cubic Cu5Lu, palladium-on-copper substitution (16-fold site), 1 out of 20
functional: DFT-PBE
ΔE_sub: -1.1 eV

(001)-oriented B1 CsI surface, t_film = 11.4 Å
functional: DFT-r2SCAN
computed band-gap energy: 4.6 eV
experiment: CsI (B2 (CsCl type), Pm-3m): band gap 6.4 eV (at zero pressure)

InSbSeTe2 (#160), two-dimensional crystal, 3 ML
functional: DFT (LDA)
energy of cleavage: 0.4 J m-2

(100)-oriented TiSiO4 surface (#65), t_film = 6.2 Å
functional: MACE-MPA-0 (machine-learned potential)
surface formation energy: 0.4 J m-2

Mn2Fe2Co (Cm), (010) surface, 4.8 Å film
functional: DFT-PBEsol
remark: doubtful
surface formation energy: 3.2 J m-2

MoTaS2Se2 (#187), neutral tantalum antisite on the selenium site, 24-atom supercell, -3% in-plane biaxial strain, (0001)-oriented in the ordered crystal's frame
functional: DFT (LDA)
near-Fermi-level density of states (DOS, window half-width ≈ 0.4 eV): 0.301 states/eV per atom

ordered GaTe0.5Se0.5 (#160), (0001) biaxial strain ε∥ = -0.5%, ordered-cell indexing
functional: PBE+D3(BJ)
a-axis length: 3.919 angstrom
lattice parameter c: 24.38 angstrom

(100)-oriented ordered Si0.5Ge0.5O2 surface (#4), t_film = 13.0 Å
functional: DFT-r2SCAN
computed minimum direct energy gap: 2.031 eV

MoWSe2Te2 (#156), neutral molybdenum antisite on the tellurium site (next to 3 Mo), 24-site supercell
functional: DFT-HSE06
remark: doubtful: the step to a band edge, which was taken from another method's bands, may not hold here
computed widest gap in the density of states around EF: 0.622 eV
computed gap between the highest occupied and lowest unoccupied levels: 0.622 eV

(110)-oriented B2 CoFe surface, t_film = 4.0 Å
functional: DFT-PBEsol
near-Fermi-level density of states (DOS, window half-width ≈ 0.2 eV): 0.794 states/eV per atom
spin polarization P close to the Fermi level: -54.30 %
maximum local spin moment: 2.777 Bohr magnetons

SnGeSi (#6), neutral tin vacancy defect (next to 2 Ge, 1 Si and 1 Sn), 24-atom cell, chemical potentials of the pure elements
functional: DFT-PBE
remark: doubtful
ΔEf: 2.2 eV

(10-10)-oriented 2H-SiC surface (#186), H-passivated thin film, t = 8.0 Å
functional: DFT-PBEsol
electron affinity: 2.2 eV

FeMnTe2 (#164)
functional: DFT-PBEsol
ΔEf: 0.0 eV atom⁻¹

rock-salt NaBr, neutral bromine vacancy defect, 32-atom host supercell, Na-rich regime
functional: DFT (LDA)
remark: doubtful: it includes the strain energy of another functional's geometry
ΔEf: 1.0 eV

(0001)-oriented hcp Cu surface (#194), t_film = 22.7 Å
functional: DFT-r2SCAN
near-Fermi-level density of states (DOS, window half-width ≈ 0.2 eV): 0.325 states/eV per atom

α-Sn (Fd-3m)
functional: DFT-PBEsol
near-Fermi-level density of states (DOS, window half-width ≈ 0.4 eV): 0.112 states/eV per atom

Al4TeSeS2, neutral tellurium vacancy defect in a sheet, 32-atom cell, chemical potentials of the pure elements
functional: DFT-r2SCAN
ΔEf: 2.3 eV

(010)-oriented β-AuSe surface, t_film = 5.6 Å
functional: DFT-PBEsol
surface formation energy: 0.8 J m-2

MgC2 (#139), nitrogen-on-carbon substitution, 1 out of 16
functional: DFT-PBE
computed widest gap in the density of states around EF: 1.586 eV
computed gap between the highest occupied and lowest unoccupied levels: 0.000 eV

(010)-oriented ordered W0.5Mo0.5 surface (#67), t_film = 8.9 Å
functional: DFT-PBEsol
surface formation energy: 3.3 J m-2

Al3Y2As2, (001) thin film, ~14 Å thick, indexed on the ordered crystal's axes
functional: PW91
near-Fermi-level density of states (DOS, window half-width ≈ 0.2 eV): 0.337 states/eV per atom

hcp Pb (P63/mmc), (0001) surface, 11.7 Å film
functional: WC
electron work function: 3.8 eV
experiment: Pb (Fm-3m): work function 3.97 eV (photoelectric)

Pb3SnS2Se2, two-dimensional crystal
functional: DFT-r2SCAN
remark: doubtful
electron affinity: 2.6 eV

AgSbS2 (#15)
functional: DFT-PBEsol
ΔEf: -0.2 eV atom⁻¹
experiment: AgSbS2 (phase not stated): formation enthalpy -103 kJ/mol (298 K, EMF)